r²SCAN run on In₄Zn₁₂MgLi₁₂Ge₁₆ (100) surface (No. 217) finished: γ_surf = 0.6 J m⁻²
r²SCAN run on Ga₂In₇Ni₉ (No. 189) finished: total magnetic moment per atom = 0.0 Bohr magnetons per atom